Computed values

Compound	Space group	Case	Method	Remark	log10 of the vacancy-to-host-atom ratio at which half of the boron is trapped at 100 °C	log10 of the vacancy-to-host-atom ratio at which half of the boron is trapped at 400 °C	log10 of the vacancy-to-host-atom ratio at which half of the boron is trapped at 800 °C
rhodium monosilicide	Pnma	bound B–vacancy pair, with the vacancy on the Si site,	RPBE on rescaled r²SCAN geometries	not checked against measurements	-30.4	-17.2	-11.1
TiAl3	I4/mmm	B trapped at a vacancy of Al, the lowest of the inequivalent Al sites	RPBE on rescaled r²SCAN geometries	not checked against measurements	-22.7	-13.2	-8.8
Ir	Fm-3m	B trapped at a vacancy	DFT (r2SCAN)	not checked against measurements	-16.3	-9.5	-6.4
OsAl	Pm-3m	bound B–vacancy pair, with the vacancy on the Os site,	DFT (r2SCAN)	not checked against measurements	-11.2	-7.1	-5.2
titanium(III) nitride	Fm-3m	bound B–vacancy pair, with the vacancy on the N site,	DFT (r2SCAN)	not checked against measurements	-78.3	-43.1	-26.8
Ti	P63/mmc	B trapped at a vacancy	RPBE on rescaled r²SCAN geometries	not checked against measurements	-12.4	-7.4	-5.1